Computed values

CaYGaGeO6(100) surface (#6); DFT (r2SCAN); surface energy γ 1.47 J/m²